Simulation summary

## NiBSe3 (space group C2/m)
r2SCAN+rVV10 results
density: 5.65 g/cm³
energy above competing phases: 27 meV/atom
cohesive energy: 4.14 eV/atom

## Sc4ON3 (space group Cmmm, orthorhombic)
r2SCAN meta-GGA results
formation energy: -2.51 eV per atom

## Tl3AsSe4 (space group Pnma, orthorhombic)
HSEsol results
calculated band gap: 1.33 eV

## Ga2MgSc (space group P4/mmm, tetragonal)
r2SCAN meta-GGA results
volume: 18.4 Å³ per atom